zinc-blende GeSi, W_{Si} defect by DFT (r2SCAN) → distance from the W atom to its nearest neighbour, Ge (charge 0) 2.47 Å, displacement of the W atom from the lattice site (charge 0) 0.09 Å
diamond-cubic Ge (space group Fd-3m), W on Ge's site by DD-RSH-CAM → distance from the W atom to its nearest neighbour, Ge (charge 0) 2.47 Å, displacement of the W atom from the lattice site (charge 0) 0.12 Å, distance from the W atom to its nearest neighbour, Ge (charge -1) 2.43 Å, displacement of the W atom from the lattice site (charge -1) 0.01 Å